Computed values

[PET-OMat-S (machine-learned potential)] yttrium iridium germanide (YIr4Ge6) (space group I-42m, No. 121): formation energy = -0.48 eV/atom
[LDA] Pb2Sn2S2TeSe (space group C2/m, No. 12) (remark: doubtful: it includes the strain energy of another functional's geometry): formation energy = -0.45 eV/atom
[PET-MAD-S 1.6+D3(BJ) (machine-learned potential)] barium silver fluoride (BaAg2F12) (space group P-4m2, No. 115): formation energy = -1.47 eV/atom
[HSE06] InAl3AsSb3 (space group Cm, No. 8): formation energy = -0.31 eV/atom
[HSE06] barium copper phosphide (BaCu2P2) (space group P4/nmm, No. 129) (remark: doubtful: it includes the strain energy of another functional's geometry): formation energy = -0.55 eV/atom
[HSE06] lanthanum ruthenium silicide (La2RuSi) (space group R3m, No. 160) (remark: doubtful: it includes the strain energy of another functional's geometry): formation energy = -0.62 eV/atom
[HSE06] InGa4AlSb6 (space group Cm): formation energy = -0.23 eV/atom
[LDA] Pb4CdSeS2Te2 (space group C2/m, No. 12) (remark: doubtful: it includes the strain energy of another functional's geometry): formation energy = -0.45 eV/atom